DFT results

* the reaction Ru(tmm)* + O* → Ru(CH2C(CH)CH2)* + OH* on Ru(10-11), tmm: trimethylenemethane: r2SCAN+rVV10//rev-vdW-DF2 (remark: this method puts whole depositions too far uphill) reaction energy for separately adsorbed reactants and products 0.32 eV